Simulation summary

Q: What does HSEsol give for ZrTiPt2Si4 [C2/m] (superlattice, 2/2 stacking)?
A: The mean density of states in a window of roughly ±0.4 eV centred on EF is 0.202 states/eV per atom.

Task: estimate the BEEF-vdW result for Nb2V2PdIn [Cmmm] (superlattice, 1/1 stacking).
Answer: mean density of states in a window of roughly ±0.4 eV centred on EF 0.902 states/eV per atom

Task: estimate the PET-OMat-S (machine-learned potential) result for WRh [Pmma].
Answer: ΔEf -0.18 eV atom⁻¹

Q: What does HSE06 give for B2AsP [P-4m2] (superlattice, 2/2 stacking)?
A: The calculated band gap is 1.63 eV.

Q: What does r²SCAN+rVV10 give for TaNi [Pmma]?
A: The mean density of states in a window of roughly ±0.4 eV centred on EF is 0.909 states/eV per atom.

Task: estimate the SevenNet-0 (machine-learned potential) result for CaMnO2 [Pmmn] (superlattice, 4/4 stacking) (remark: not the ground state).
Answer: cell volume per atom 12.8 Å³/atom

Q: What does AK13 give for BaGaSb [P3m1]?
A: The CBM effective mass is 0.32 m₀.

Task: estimate the PBEsol result for NbWC2 [Pmc21] (superlattice, 4/4 stacking).
Answer: mean density of states in a window of roughly ±0.4 eV centred on EF 0.508 states/eV per atom

Q: What does HSE06 give for Ta2WFe [P4/mmm] (remark: doubtful: it includes the strain energy of another functional's geometry)?
A: The ΔEf is 0.03 eV atom⁻¹.

Task: estimate the r²SCAN+D3(BJ) result for Al2SeSCl2 [Pm].
Answer: calculated band gap 4.16 eV

Task: estimate the PBEsol result for CoCu2Ni2 [I4mm].
Answer: mass per unit volume 9.384 g/cm3, average nearest-neighbour interatomic distance 2.443 Å, a-axis lattice constant 2.467 Å, c lattice constant 17.64 Å and average distance from Cu to its 12 nearest neighbors 2.489 Å

Task: estimate the r2SCAN result for La2Au8InAg [P-4m2] (superlattice, 1/1 stacking).
Answer: cell volume per atom 20.9 Å³/atom

Q: What does rigid-ion Morse (force field) give for SrLiCuO2 [Imma] (superlattice, 1/1 stacking) (remark: doubtful: it relaxed to a cell whose proportions differ from the given one's by over 8%)?
A: The Debye temperature from elastic constants is 341.3 K.

Task: estimate the r²SCAN+rVV10 result for Ag2SnAsSe2S2 [P1] (superlattice, 1/1 stacking).
Answer: mean density of states in a window of roughly ±0.4 eV centred on EF 0.375 states/eV per atom

Q: What does PBEsol give for V4C2SnGe [P-3m1] (2 + 2 superlattice)?
A: The cell volume per atom is 12.3 Å³/atom.

Task: estimate the SOGGA result for Mo2B3 [Cmcm].
Answer: mean density of states in a window of roughly ±0.4 eV centred on EF 0.414 states/eV per atom

Q: What does r2SCAN give for PtAg5 [P4/mmm]?
A: The mean density of states in a window of roughly ±0.4 eV centred on EF is 0.330 states/eV per atom.

Task: estimate the GAM result for WNi3 [P4/mmm].
Answer: cell volume per atom 12.2 Å³/atom

Q: What does HSE06 give for Ge2HfZrO6 [Pm] (1 + 1 superlattice)?
A: The ΔEf is -2.58 eV atom⁻¹.

Q: What does MACE-MPA-0 (machine-learned potential) give for TiWMoCo [Imm2]?
A: The ΔEf is 0.00 eV atom⁻¹.

Task: estimate the optB86b-vdW result for Pt2Mo-type VNi2 [Immm].
Answer: ΔEf -0.26 eV atom⁻¹

Q: What does r2SCAN give for CsGeClBr2 [P4mm]?
A: The harmonic mean of the directional hole effective masses is 0.073 m₀.

Q: What does r2SCAN give for Sc4RuCo [I422]?
A: The mean density of states in a window of roughly ±0.4 eV centred on EF is 0.937 states/eV per atom.

Q: What does MACE-MPA-0 (machine-learned potential) give for Zr2PtCo3Si2Ge2 [Pmm2] (superlattice, 1/1 stacking)?
A: The ΔEf is -0.66 eV atom⁻¹.